First-principles data

According to HSE06 hybrid DFT, Si(CN₂)₂ (Pn-3m, no. 224) has a calculated energy gap of 5.6 eV.
According to r2SCAN meta-GGA, Hf₂TaC₃ (C2/m, no. 12) has a modulus of elasticity in shear of 217 GPa and an E-modulus of 517 GPa.
According to r2SCAN+U ΔSCF, scaled to measurement, Sr₂Al₂SiO₇ (P2₁, no. 4) has an est. first 4f-to-5d transition energy of Ce(III) in absorption of 3.67 eV.
At the r2SCAN meta-GGA level, a (100)-oriented Ba₃ZnAl₄ surface (Pmmn, no. 59) shows an E_vac − E_F of 2.8 eV.
At the r2SCAN meta-GGA level, Ti6SnBi (Pm-3) shows a ΔH_f of -0.3 eV per atom.
At the r2SCAN meta-GGA level, Mn₁₃Si₃ (P4mm, no. 99) shows a ΔH_f of -0.2 eV per atom.
According to r2SCAN meta-GGA, V(O)⁰ in Ra₄Sn₄O₁₁ (Amm2, no. 38) (at the O-rich extreme) has a defect formation energy of 2.9 eV.
At the r2SCAN meta-GGA level, NaCl-type HfC shows a bulk modulus B_0 of 246 GPa. In experiments on HfC (Fm-3m), the bulk modulus is 242 GPa (B1 NaCl, 298 K).